When Ba3Cu2O5 (space group Immm) is calculated with Boltzmann equation in r²SCAN+U, the share of the lattice thermal conductivity that is tunnelling between modes at 300 K by the Boltzmann equation in r2SCAN+U is 6.47 % and the mean width of the phonons, as a share of their frequency, at 300 K by the Boltzmann equation in r2SCAN+U is 3.41 %.
We ran HSE06 on TiNb3O6 (space group R-3) and found that its calculated least direct gap is 1.53 eV and its calculated band gap with spin-orbit coupling is 1.36 eV.
We ran r²SCAN with the gap of HSE06, with independent particles on ZnHfO3 (space group R-3c) and found that its film's extinction coefficient k at 365 nm is 0.00 and its film's refractive index n at 365 nm is 2.11.
We ran r2SCAN on Ta3SiC (space group Cmcm) and found that its mean ε2 of the transitions between bands from 800 to 2500 nm is 39.0, its mean absorption of a small sphere in water from 700 to 1350 nm is 4.3 μm² per μm³ and its mean absorption of a small sphere in water from 400 to 700 nm is 13.2 μm² per μm³.
We ran r2SCAN on V3AlC2 (space group P63/mmc) and found that its density is 5.19 g/cm³, its energy above competing phases is 4 meV/atom, its cohesive energy is 6.08 eV/atom and its states at Fermi level is 0.49 per eV per atom.
We ran r2SCAN on the Cu6ZnFe2Sn3S12(112) surface (space group I-4) (remark: may be polar) and found that its surface energy is 0.50 J/m².
We ran r²SCAN0 on Dy2Sn2O7 (space group Fd-3m) (remark: 4f moments left out) and found that its magnetic moment is 0.00 μB per atom.
We ran r²SCAN+rVV10 on PdAsSe (space group P213) and found that its plasma frequency along a is 3.61 eV, its plasma frequency along b is 3.61 eV, its plasma frequency along c is 3.61 eV and its highest plasma frequency of any direction is 3.61 eV.